crystal & functional & result \\
\hline
O/Nb(110) (ε = +0.8%) & BEEF-vdW (VASP) & O adsorption energy at 1/4 ML coverage -4.78 eV; incremental adsorption energy of O from 1/4 to 1/2 ML coverage -4.53 eV \\
O/Al/Re/Al(111) & the mean of r²SCAN and BEEF-vdW & O adsorption energy at 1/4 ML coverage -4.35 eV; incremental adsorption energy of O from 1/4 to 1/2 ML coverage -4.34 eV; incremental adsorption energy of O from 1/2 to 1 ML coverage -5.28 eV; ν$_⊥$(O) at 1/4 ML 456 cm-1; energy cost of switching the first and second atomic layers with O on the surface 1.4 eV atom⁻¹ \\